Computed values

DD-PBE0 on HSE06 geometries run on monoclinic InGaZnO4 [#10], Tc replacing Ga, Ga and Zn ordered in rows, charge +3, spin 1/2, about Cs symmetry finished: net spin on all the Ga atoms = 0.01 electrons, net spin on all the In atoms = 0.01 electrons, net spin on all the O atoms = 0.28 electrons, net spin on all the Tc atoms = 0.70 electrons, net spin on all the Zn atoms = 0.00 electrons
DD-PBE0 on HSE06 geometries run on monoclinic gallium oxide, Si–O defect pair (Si(Ga)–O(i)), defect charge 0, S = 1/2, Ga position (4 × O, d_avg = 1.84 Å), ~C1 point symmetry (remark: this charge is never the stable one) finished: net spin on all the Ga atoms = -0.02 electrons, net spin on all the O atoms = 1.03 electrons, net spin on all the Si atoms = -0.01 electrons
r²SCAN on HSE06 geometries run on α-gallium nitride, Li atom occupying a Ga lattice site (Li(Ga)), charge q = 0, electron spin 1, symmetry ≈ Cs finished: net spin on all the Ga atoms = -0.05 electrons, net spin on all the Li atoms = 0.04 electrons, net spin on all the N atoms = 2.01 electrons